crystal & space group & case & functional & calculated band gap [eV] \\
\hline
Co5Ga2Mn & I4/mmm & -2% biaxial strain in the (110) plane & PBEsol & 0.00 \\
BaO6SrVY & I-4 & on the lattice of BaSrYTaO6 & HSE06 & 2.79 \\
Al2InN7Sb4 & R3m & - & LDA & 0.00 \\
AlAu10GaSr2 & P-4m2 & -3% uniaxial strain along [001] & v2-sregTM & 0.00 \\